At the hybrid DFT (HSE06) level, Li interstitial migration in rutile SnO2 [P4_2/mnm] (path: the lowest for long-range travel along one line, charge +1) (remark: not checked against measurements) shows an activation energy for migration of 0.14 eV, a migration volume ΔVm = ∂Em/∂P of -0.6 Å3, a rate of change of the diffusion barrier with equibiaxial tensile strain in the (001) plane of -4 meV/%, a minimum strain derivative of the migration barrier over orientations, uniaxial stress along [100] (tensile strain positive) of -18 meV/% and a max. dE_m/dε over orientations (uniaxial stress ∥ [100], tensile ε > 0) of 16 meV/%. At the hybrid DFT (HSE06) level, a C interstitial in 4H-SiC (4H polytype, charge -1, spin 1/2, about Cs symmetry, nucleus: C with 4 Si at 1.86 to 1.89 Å, 2.79 Å from the atom with the most spin, mean of 2 alike) shows a ¹³C hyperfine A-tensor eigenvalue closest to zero of 13.9 MHz, an A(¹³C) principal value (second largest in magnitude) of 14.0 MHz, a ¹³C hyperfine tensor eigenvalue with the largest absolute value of 21.4 MHz and a core-polarization correction to the ¹³C Fermi-contact hyperfine coupling of -1.98 MHz. At the ωB97M-V//ωB97X-D3(BJ) level, the gas-phase dissociation AsCl2(NHMe)⁻ → AsCl(NHMe)⁻ + Cl (remark: not checked against measurements) shows a ΔE of dissociation at 0 K of 3.35 eV. According to DFT (r2SCAN), an O atom (bonded to 2 In and 2 Zn; 3.57 Å from the defect) at interstitial H (charge -1; as H on metal; nearest metals Ga at 1.6 Å, Zn at 2.1 Å, In at 3.1 Å, Zn at 3.2 Å and In at 3.3 Å) in amorphous In-Ga-Zn oxide (In:Ga:Zn = 3:1:2) (remark: not checked against measurements; a learned potential made the glass; usually not the lowest form at this charge; includes a lasting rearrangement of the glass; without the cell's charged background, about 0.2 eV higher per unit of positive charge; with the core hole its sign may differ) has an initial-state O 1s core-level binding energy shift relative to the O average in the defect-free film of 0.10 eV and an initial-state ΔBE(O 1s) vs. the same atom without the defect of -0.08 eV. According to DFT (r2SCAN), P on the Co site at the Σ11 (113)[1-10] symmetric tilt grain boundary in fluorite CoSi2 (one solute per 0.94 nm² of boundary area) (remark: not checked against measurements; the host has moments that may be an artifact; the fracture surfaces are metastable) has a Rice-Wang change in cleavage work per impurity atom (negative when embrittling), impurity at its minimum-energy site on either cleaved surface of -1.80 eV, a ΔW_sep (solute at its lowest-energy fracture-surface site) of -0.31 J m⁻² and a free-surface segregation energy ΔE_seg^FS in CoSi2, relative to the solute on a substitutional bulk site, for the most stable site on either fracture surface (negative = segregation favored) of -2.09 eV. According to transition-state theory on RPBE//r²SCAN+rVV10, the reaction O-H* + Mn(EtCp)2 → O-Mn(EtCp)* + EtCpH (first ligand exchange) on hydroxylated α-cristobalite SiO2(101) with 4.9 single silanols per nm² (periodic surface cell, 1.63 nm²) (remark: r2SCAN+rVV10 missed its lab check on barriers; a higher saddle may lie on the way; a spin crossing wasn't calculated; the products lie above the transition state) has a log k (base 10, s⁻¹) referenced to the adsorbed state, T = 100 °C of -3.4, a log k (base 10, s⁻¹) referenced to the adsorbed state, T = 200 °C of 0.2, a log k (base 10, s⁻¹) referenced to the adsorbed state, T = 300 °C of 2.6 and a log k (base 10, s⁻¹) referenced to the adsorbed state, T = 400 °C of 4.3. At the DD-RSH-CAM level, Ir at the Hf position in HfO2 [Pca2_1] shows a nearest-neighbour Ir–O distance, charge state 0 of 1.96 Å, an off-center distance of the Ir dopant, charge state 0 of 0.28 Å, a nearest-neighbour Ir–O distance, charge state -1 of 2.02 Å, an off-center distance of the Ir dopant, charge state -1 of 0.37 Å, a nearest-neighbour Ir–O distance, charge state -3 of 1.99 Å and an off-center distance of the Ir dopant, charge state -3 of 1.02 Å. According to RPBE on rescaled r²SCAN geometries, O at an interstitial site in Zr [P6_3/mmc] (at 1 bar O2, assuming no compound formation) (remark: the same calculation in r2SCAN missed its lab check on heats of solution; beyond the dilute limit, so only a formal value) has a log10 of the equilibrium concentration of dissolved O in atoms per host atom at 100 °C of 63.6, a log10 of the equilibrium concentration of dissolved O in atoms per host atom at 400 °C of 33.2 and a log10 of the equilibrium concentration of dissolved O in atoms per host atom at 800 °C of 19.2.